{"compound": "V3Cr4", "space_group": "R3m", "system": "(11-20) surface, 10.1 Å film", "method": "r²SCAN+rVV10", "electronic density of states near the Fermi level (within about 0.2 eV) [states/eV per atom]": 0.884}
{"compound": "Cu2Ru3O8", "space_group": "C2/m", "method": "LDA", "net spin moment [Bohr magnetons per atom]": 0.08}
{"compound": "Hf3Cu4Si2", "space_group": "P-62m", "system": "neutral hafnium-on-copper antisite defect (12-fold site), 27-atom supercell, referenced to the pure elements", "method": "r²SCAN+SOC", "remark": "doubtful: it includes the strain energy of another functional's geometry", "formation energy E_f [eV]": 1.43}
{"compound": "HfTa4VC4", "space_group": "P2/m", "system": "neutral Ta vacancy (site 1 of 2), 30-atom cell", "method": "r²SCAN-L", "electronic density of states near the Fermi level (within about 0.4 eV) [states/eV per atom]": 0.386}
{"compound": "Fe2Zr2CSi2", "space_group": "C2/m", "system": "(100) surface, 4.0 Å film", "method": "LDA", "calculated energy band gap [eV]": 0.00}
{"compound": "CoNiAs", "space_group": "Pnma", "method": "PBEsol+DMFT", "maximum long-time d-shell magnetic moment in the paramagnetic phase [Bohr magnetons]": 0.104, "largest unscreened (instantaneous) d-shell local moment [Bohr magnetons]": 1.370, "mass enhancement factor": 1.385}
{"compound": "TiTe", "space_group": "Pnma", "system": "(110) surface, 9.7 Å film", "method": "r²SCAN+rVV10", "calculated energy band gap [eV]": 0.00}
{"compound": "B5P2As2Sb", "space_group": "Imm2", "system": "mercury at the boron position (next to 2 As and 2 Sb), 1 out of 25", "method": "r²SCAN+D3(BJ)", "total magnetization of the cell [Bohr magnetons]": 0.950, "largest single-site spin moment (m_max) [Bohr magnetons]": 0.072}
{"compound": "In2AlPAs2", "space_group": "I-4m2", "method": "PBEsol", "bulk modulus B0 [GPa]": 65}
{"compound": "Y5Sc4In4", "space_group": "P-1", "system": "hafnium at the scandium position, 1 out of 8", "method": "r2SCAN", "electronic density of states near the Fermi level (within about 0.4 eV) [states/eV per atom]": 0.929}
{"compound": "TaAlB", "space_group": "Cmcm", "method": "PET-OMAD-S (machine-learned potential)", "mean atomic volume [Å³ per atom]": 12.3}
{"compound": "CaCu4Zn4", "space_group": "I4/m", "method": "PBEsol", "lowest zone-centre optic mode frequency (negative when imaginary) [cm-1]": 41.51}